Computed values

When the ligand transfer F* + TiBr4 → Br* + TiFBr3, which hands Br to a top Zr atom (originally bonded to 6 F) on (100) face of β-ZrF4 (1.54 nm² slab cell) is calculated with r²SCAN+rVV10 (remark: this method missed its lab check on barriers; a higher saddle may lie on the way; a more strongly bound state lies off this path; the saddle may be that of another motion), the overall barrier (largest rise from any state to a later one, desorption included) is 0.97 eV. When an adatom of Ni on free-standing monolayer PdS2 (pentagonal) is calculated with hybrid DFT (HSE06) (remark: depends on the cell's size; a hybrid suits the metal reservoir poorly; not checked against measurements), the formation energy when neutral (from fcc Ni) is 0.79 eV. We ran DD-RSH-CAM on Er substituting for Ti (Er_Ti) in anatase titanium(IV) oxide (I4_1/amd) (remark: this charge state isn't settled) and found that its displacement of the Er atom from the lattice site (charge +1) is 0.00 Å. When the reaction H2S(g) → SH* + H* (dissociative adsorption; SH goes to the Ge adatom and H to the Ge rest atom) at an adatom and the nearest rest atom (bare Ge and bare Ge) on clean germanium (111) surface with a 2×2 array of adatoms (in-plane supercell area 1.66 nm²) is calculated with transition-state theory on RPBE//r²SCAN+rVV10 (remark: r2SCAN+rVV10 missed its lab check on barriers), the log10 of the rate of crossing the barrier in s⁻¹ (from the gas at 1 Torr, per free site, 300 °C) is -0.9, the log10 of the rate of crossing the barrier in s⁻¹ (from the gas at 1 Torr, per free site, 400 °C) is -0.4 and the log10 of the rate of crossing the barrier in s⁻¹ (from the gas at 1 Torr, per free site, 500 °C) is 0.0. We ran DFT (r2SCAN) on hexagonal tungsten monocarbide (WC) (P-6m2) (WC-type phase, hydrostatically compressed to 8 GPa, then stretched along [2-1-10], other stresses kept at their preload values, stress and strain measured from the preloaded state) and found that its strain enthalpy (at 1% tensile strain) is 2.1 meV/atom, its strain enthalpy (at 2.5% tensile strain) is 12.6 meV/atom, its strain enthalpy (at 5% tensile strain) is 47.5 meV/atom, its strain enthalpy (at 7.5% tensile strain) is 100.8 meV/atom, its strain enthalpy (at 10% tensile strain) is 169.7 meV/atom and its strain enthalpy (at 12.5% tensile strain) is 250.5 meV/atom. We ran LAK on r²SCAN geometries on an In atom (bonded to 6 O; to 5 O without the defect; 3.02 Å from the defect) at interstitial H (charge -1; as a hydroxyl; nearest metals Ga at 2.5 Å, In at 2.7 Å, In at 3.0 Å, Ga at 3.1 Å and Zn at 3.1 Å) in non-crystalline In–Ga–Zn oxide with [In]:[Ga]:[Zn] = 1:2:1 (remark: such values missed their lab check, which had only other elements; a learned potential made the glass; it may ionize in a larger cell; metals trap two of the electrons, and in HSE06 such forms are almost never as stable as charge +1) and found that its quadrupole coupling C_Q of ¹¹⁵In is -299 MHz. We ran DLPNO-CCSD(T)/CBS//B3LYP-D4 plus ωB97M-V/SMD solvation on Si–O bond cleavage in SiF3-OSiH3 (a cluster model of SiO2) by HF2⁻ in aqueous solution (2 additional explicit water molecules, 1 M etchant, associative mechanism) (remark: this method missed its lab check) and found that its Gibbs energy of the reactant complex relative to the separated reactants (25 °C) is 27.5 kJ/mol, its Gibbs energy of the first intermediate relative to the separated reactants (adduct, 25 °C) is -16.8 kJ/mol, its Gibbs energy of the second transition state relative to the separated reactants (Si-F forms and H transfer, 25 °C) is 4.4 kJ/mol, its Gibbs energy of the second intermediate relative to the separated reactants (adduct, 25 °C) is 0.6 kJ/mol, its Gibbs energy of the third transition state relative to the separated reactants (2 H transfers, 25 °C) is 4.2 kJ/mol and its Gibbs energy of the third intermediate relative to the separated reactants (adduct, 25 °C) is -36.3 kJ/mol. When the band of the rock of CH3 bonded to C (mixed with the wag of CH2 bonded to C and Zn; the 2nd highest in wavenumber of 3 such; one mode per cell) at the reacting site before the step ZnEt* → Zn* + Et* (earlier: ZnEt2 dissociates at its bond to Et) on bare Ir(111) (1.0 nm² cell) is calculated with r²SCAN+rVV10 (remark: not checked against measurements; noisy force constants), the infrared intensity (per cell, field normal to the surface) is 49 km/mol. We ran HSE06 ΔSCF on an O atom (bonded to 3 Al at 1.76 to 2.08 Å; 4.8 Å from the defect's centre; 3.5 Å into the amorphous Al2O3 from the other interface) at an O vacancy (charge 0; 5.4 Å into the amorphous Al2O3 from the interface) in a stack of amorphous Al2O3 on β-Ga2O3(-201) (remark: atoms' shifts narrowly missed their lab check; one small model of the interface; the glass has partly ordered) and found that its core-level O 1s binding-energy shift (relative to the same atom without the defect) is -0.07 eV. When a Ga atom (neighbours O at 1.86, 1.86, 1.91 and 2.11 Å; H at 1.63 Å; nearest metal Zn at 2.97 Å; 1.63 Å from the defect) at an O vacancy holding one H (charge -1; as H on metal; the missing O was bonded to 1 In, 2 Ga and 1 Zn; nearest metals Ga at 1.6 Å, Ga at 1.8 Å, Zn at 2.5 Å, In at 2.8 Å and Ga at 3.3 Å) in non-crystalline In–Ga–Zn oxide with [In]:[Ga]:[Zn] = 2:3:1 is calculated with HSE06 ΔSCF on r²SCAN geometries (remark: not checked against measurements; a learned potential made the glass; metals trap two of the electrons, and in HSE06 such forms are almost never as stable as charge +1; without the cell's charged background, about 0.2 eV higher per unit of positive charge), the core-level Ga 2p binding-energy shift (relative to its element's mean in the defect-free film) is -0.62 eV. When an O atom (bonded to 3 In and 1 Zn at 2.10 to 2.19 Å) in amorphous In-Zn-O with In:Zn = 2:1 (pristine structure from quench run 5) is calculated with DFT (r2SCAN) (remark: such values missed their lab check; a learned potential made the glass), the quadrupole coupling C_Q of ¹⁷O is 2.14 MHz and the field-gradient asymmetry η is 0.32. When V migration by the vacancy mechanism in ZrSi2 (Cmcm) (on Zr's site, paired with a vacancy of Zr, axes c < a < b, rich limits set by the pure elements or spontaneous vacancies, ignoring other compounds) is calculated with DFT (r2SCAN) (remark: this method missed its lab check; an upper bound; diffusion in real samples may be far faster), the activation energy of diffusion with equilibrium vacancies (Zr-rich) is 7.34 eV and the activation energy of diffusion with equilibrium vacancies (Si-rich) is 5.76 eV. When Sb on Si's site next to a vacancy of Si in 3C-SiC (F-43m) (in the lowest form on its migration path) is calculated with hybrid DFT (HSE06) (remark: not checked against measurements), the relaxation volume (charge +1, Fermi level at the valence band top) is -2.0 Å³ and the relaxation volume (charge +1, Fermi level at the conduction band bottom) is -2.4 Å³. When gaseous IrBr(CO) (name: bromo(carbonyl)iridium) is calculated with G0W0@ωB97X-D3(BJ)//ωB97X-D3(BJ) (remark: not checked against measurements), the binding energy of occupied level 13 (counted from the highest, with levels of like energy grouped) is 19.9 eV, the binding energy of occupied level 14 (counted from the highest, with levels of like energy grouped) is 23.1 eV and the binding energy of occupied level 15 (counted from the highest, with levels of like energy grouped) is 35.5 eV. When a Zn atom (neighbours O at 2.00, 2.03, 2.07, 2.08 and 2.08 Å; nearest metal Zn at 2.95 Å; 2.66 Å from the defect) at interstitial H (charge +1; as a hydroxyl; nearest metals Zn at 2.4 Å, Zn at 2.5 Å, Zn at 2.7 Å, Zn at 2.8 Å and Ga at 3.1 Å) in non-crystalline In–Ga–Zn oxide with [In]:[Ga]:[Zn] = 3:1:2 is calculated with DFT (r2SCAN) (remark: not checked against measurements; a learned potential made the glass; without the cell's charged background, about 0.2 eV higher per unit of positive charge; with the core hole its sign may differ), the initial-state Zn 1s binding-energy shift (relative to its element's mean in the defect-free film) is -0.24 eV and the initial-state Zn 1s binding-energy shift (relative to the same atom without the defect) is -0.38 eV. We ran r²SCAN+rVV10 on a free-standing (-111) film of 6 cation layers cut from monoclinic (P21/c) ZrO2 (with 2 H2O taken up on each face, doped with 1 Sr for Zr and 1 O vacancy per 44 Å² cell, dopants in the second cation layer) (remark: not checked against measurements) and found that its mean change on doping in the bond vectors of cation layer 1 (counted from the face near the dopants) is 0.23 Å, its mean change on doping in the bond vectors of cation layer 2 (counted from the face near the dopants) is 0.53 Å, its mean change on doping in the bond vectors of cation layer 3 (counted from the face near the dopants) is 0.10 Å, its mean change on doping in the bond vectors of cation layer 4 (counted from the face near the dopants) is 0.03 Å, its mean change on doping in the bond vectors of cation layer 5 (counted from the face near the dopants) is 0.01 Å and its mean change on doping in the bond vectors of cation layer 6 (counted from the face near the dopants) is 0.00 Å.